First-principles data

compound  space group  theory  result
Sc2HfGa6  P6/mmm  r2SCAN  orbital-resolved DOS at EF for Sc 3d (eV⁻¹ per Sc atom) 0.51; orbital-resolved DOS at EF for Hf 5d (eV⁻¹ per Hf atom) 0.50; orbital-resolved DOS at EF for Ga 4s (eV⁻¹ per Ga atom) 0.031; orbital-resolved DOS at EF for Ga 4p (eV⁻¹ per Ga atom) 0.13
Ce2YNi2Si2  R-3m  r2SCAN  orbital-resolved DOS at EF for Ce 5d (eV⁻¹ per Ce atom) 0.32; orbital-resolved DOS at EF for Ce 4f (eV⁻¹ per Ce atom) 1.46; orbital-resolved DOS at EF for Y 4d (eV⁻¹ per Y atom) 0.47; orbital-resolved DOS at EF for Ni 3d (eV⁻¹ per Ni atom) 0.24; orbital-resolved DOS at EF for Si 3p (eV⁻¹ per Si atom) 0.15
LaAuSb2  I4/mmm  r2SCAN+rVV10  orbital-resolved DOS at EF for La 5d (eV⁻¹ per La atom) 0.16; orbital-resolved DOS at EF for La 4f (eV⁻¹ per La atom) 0.075; orbital-resolved DOS at EF for Au 5d (eV⁻¹ per Au atom) 0.056; orbital-resolved DOS at EF for Sb 5s (eV⁻¹ per Sb atom) 0.022; orbital-resolved DOS at EF for Sb 5p (eV⁻¹ per Sb atom) 0.28
Ca5Pd6Sn6  Im-3m  r2SCAN  orbital-resolved DOS at EF for Ca 3d (eV⁻¹ per Ca atom) 0.24; orbital-resolved DOS at EF for Pd 4d (eV⁻¹ per Pd atom) 0.18; orbital-resolved DOS at EF for Sn 5s (eV⁻¹ per Sn atom) 0.020; orbital-resolved DOS at EF for Sn 5p (eV⁻¹ per Sn atom) 0.39
Sc2CoPdGa4  Amm2  r2SCAN  orbital-resolved DOS at EF for Sc 3d (eV⁻¹ per Sc atom) 0.71; orbital-resolved DOS at EF for Co 3d (eV⁻¹ per Co atom) 0.93; orbital-resolved DOS at EF for Pd 4d (eV⁻¹ per Pd atom) 0.13; orbital-resolved DOS at EF for Ga 4s (eV⁻¹ per Ga atom) 0.028; orbital-resolved DOS at EF for Ga 4p (eV⁻¹ per Ga atom) 0.24
ScInSn2  P4/mmm  r2SCAN  orbital-resolved DOS at EF for Sc 3d (eV⁻¹ per Sc atom) 0.66; orbital-resolved DOS at EF for In 5s (eV⁻¹ per In atom) 0.10; orbital-resolved DOS at EF for In 5p (eV⁻¹ per In atom) 0.19; orbital-resolved DOS at EF for Sn 5s (eV⁻¹ per Sn atom) 0.072; orbital-resolved DOS at EF for Sn 5p (eV⁻¹ per Sn atom) 0.28
CaMgAuAl  C2/m  r2SCAN  orbital-resolved DOS at EF for Ca 3d (eV⁻¹ per Ca atom) 0.42; orbital-resolved DOS at EF for Au 5d (eV⁻¹ per Au atom) 0.056; orbital-resolved DOS at EF for Al 3p (eV⁻¹ per Al atom) 0.47
Ca8Rh2Ga  Cm  r2SCAN  orbital-resolved DOS at EF for Ca 3d (eV⁻¹ per Ca atom) 0.57; orbital-resolved DOS at EF for Rh 4d (eV⁻¹ per Rh atom) 0.24; orbital-resolved DOS at EF for Ga 4s (eV⁻¹ per Ga atom) 0.021; orbital-resolved DOS at EF for Ga 4p (eV⁻¹ per Ga atom) 1.46
Sc2PdPt2Zn  Ibam  r2SCAN  orbital-resolved DOS at EF for Sc 3d (eV⁻¹ per Sc atom) 0.57; orbital-resolved DOS at EF for Pd 4d (eV⁻¹ per Pd atom) 0.19; orbital-resolved DOS at EF for Pt 5d (eV⁻¹ per Pt atom) 0.13; orbital-resolved DOS at EF for Zn 3d (eV⁻¹ per Zn atom) 0.007
Ca2MnPd4Ge3  P-4m2  r2SCAN  orbital-resolved DOS at EF for Ca 3d (eV⁻¹ per Ca atom) 0.37; orbital-resolved DOS at EF for Mn 3d (eV⁻¹ per Mn atom) 0.30; orbital-resolved DOS at EF for Pd 4d (eV⁻¹ per Pd atom) 0.28; orbital-resolved DOS at EF for Ge 4s (eV⁻¹ per Ge atom) 0.045; orbital-resolved DOS at EF for Ge 4p (eV⁻¹ per Ge atom) 0.62
Y5Ir2In  I4/mcm  r2SCAN  orbital-resolved DOS at EF for Y 4d (eV⁻¹ per Y atom) 0.94; orbital-resolved DOS at EF for Ir 5d (eV⁻¹ per Ir atom) 0.32; orbital-resolved DOS at EF for In 5s (eV⁻¹ per In atom) 0.016; orbital-resolved DOS at EF for In 5p (eV⁻¹ per In atom) 0.68
Y3Sc3ReTe2  P-62m  r2SCAN  orbital-resolved DOS at EF for Y 4d (eV⁻¹ per Y atom) 0.93; orbital-resolved DOS at EF for Sc 3d (eV⁻¹ per Sc atom) 0.66; orbital-resolved DOS at EF for Re 5d (eV⁻¹ per Re atom) 0.49; orbital-resolved DOS at EF for Te 5s (eV⁻¹ per Te atom) 0.004; orbital-resolved DOS at EF for Te 5p (eV⁻¹ per Te atom) 0.041
Sr3Ag2Au3  Cmcm  r2SCAN  orbital-resolved DOS at EF for Sr 4d (eV⁻¹ per Sr atom) 0.33; orbital-resolved DOS at EF for Ag 4d (eV⁻¹ per Ag atom) 0.024; orbital-resolved DOS at EF for Au 5d (eV⁻¹ per Au atom) 0.032
Mg5Zn4  P63/mcm  r2SCAN  orbital-resolved DOS at EF for Zn 3d (eV⁻¹ per Zn atom) 0.005
Co5Ru  Amm2  r2SCAN  orbital-resolved DOS at EF for Co 3d (eV⁻¹ per Co atom) 0.69; orbital-resolved DOS at EF for Ru 4d (eV⁻¹ per Ru atom) 0.88
ScAuZn2  Fm-3m  r2SCAN  orbital-resolved DOS at EF for Sc 3d (eV⁻¹ per Sc atom) 0.65; orbital-resolved DOS at EF for Au 5d (eV⁻¹ per Au atom) 0.10; orbital-resolved DOS at EF for Zn 3d (eV⁻¹ per Zn atom) 0.006
Sr3LaMg8  R3m  r2SCAN  orbital-resolved DOS at EF for Sr 4d (eV⁻¹ per Sr atom) 1.10; orbital-resolved DOS at EF for La 5d (eV⁻¹ per La atom) 1.74; orbital-resolved DOS at EF for La 4f (eV⁻¹ per La atom) 0.15
Na4Ag  I41/a  r2SCAN  orbital-resolved DOS at EF for Ag 4d (eV⁻¹ per Ag atom) 0.011
CaCu2Al2  I4/mmm  r2SCAN  orbital-resolved DOS at EF for Ca 3d (eV⁻¹ per Ca atom) 0.50; orbital-resolved DOS at EF for Cu 3d (eV⁻¹ per Cu atom) 0.13; orbital-resolved DOS at EF for Al 3p (eV⁻¹ per Al atom) 0.56
TiO  Cm  r2SCAN+U  orbital-resolved DOS at EF for Ti 3d (eV⁻¹ per Ti atom) 0.19; orbital-resolved DOS at EF for O 2p (eV⁻¹ per O atom) 0.018
V4Ru5Ge  P4/mmm  r2SCAN  orbital-resolved DOS at EF for V 3d (eV⁻¹ per V atom) 1.44; orbital-resolved DOS at EF for Ru 4d (eV⁻¹ per Ru atom) 0.50; orbital-resolved DOS at EF for Ge 4s (eV⁻¹ per Ge atom) 0.083; orbital-resolved DOS at EF for Ge 4p (eV⁻¹ per Ge atom) 0.078
Sr2AgAuBi2  P3m1  r2SCAN+rVV10  orbital-resolved DOS at EF for Sr 4d (eV⁻¹ per Sr atom) 0.014; orbital-resolved DOS at EF for Ag 4d (eV⁻¹ per Ag atom) 0.006; orbital-resolved DOS at EF for Au 5d (eV⁻¹ per Au atom) 0.014; orbital-resolved DOS at EF for Bi 6s (eV⁻¹ per Bi atom) 0.005; orbital-resolved DOS at EF for Bi 6p (eV⁻¹ per Bi atom) 0.051
BaCa3Mg  Pm-3m  r2SCAN  orbital-resolved DOS at EF for Ba 5d (eV⁻¹ per Ba atom) 1.27; orbital-resolved DOS at EF for Ca 3d (eV⁻¹ per Ca atom) 0.68
Ti2Fe12P7  P-6  r2SCAN  orbital-resolved DOS at EF for Ti 3d (eV⁻¹ per Ti atom) 0.43; orbital-resolved DOS at EF for Fe 3d (eV⁻¹ per Fe atom) 0.41; orbital-resolved DOS at EF for P 3p (eV⁻¹ per P atom) 0.041